Calculated properties

- In2Zr4N(116) surface (space group I4_1/amd), slab: large: RPBE Ead of H using RPBE -1.18 eV
- PbGaZnSb3(116) surface (space group Imm2): r²SCAN+rVV10 surface formation energy 0.6 J m-2
- Co3Fe2 (space group I4/mmm): DFT-r2SCAN heat of formation -0.2 eV/atom
- cubic perovskite strontium ferrate(IV), ion: O, by: vacancy, directions: 1: r²SCAN+U (on a learned potential's structures, which DFT didn't relax again where its forces were small, with any size correction from that potential's own relaxations) O vacancy migration barrier along the lowest-energy path 0.80 eV